Calculations on LiPuSe2 in R-3m with r²SCAN yield an average electron effective mass of 11.00 m₀.

With r2SCAN+U, we obtain for VSi₂O₆ in Pbca an average electron effective mass of 14.00 m₀.

With r2SCAN+rVV10, we obtain for KPuBr₅ in C2/c an average electron effective mass of 16.00 m₀.

Calculations on Tl₂MgSnSe₄ in I-42m with r2SCAN+rVV10 yield an average electron effective mass of 0.40 m₀.